Computed values

* m-HfO2, lutetium atom occupying a hafnium lattice site next to a titanium atom occupying a hafnium lattice site, charge +1, spin 1, about C1 symmetry, nucleus: Ti with 7 O at 1.82 to 2.22 Å, part of the defect, 2.08 Å from the atom with the most spin: r2SCAN on HSE06 geometries integrated spin magnetization in the atom's Voronoi volume -0.035 electrons
* 4H-SiC (P63mc), interstitial Rh, 4H polytype, charge +2, spin 1/2, about Cs symmetry, nucleus: Si with 4 C at 1.87 to 1.90 Å, 4.02 Å from the atom with the most spin, mean of 2 alike: PBEsol on HSE06 geometries integrated spin magnetization in the atom's Voronoi volume 0.007 electrons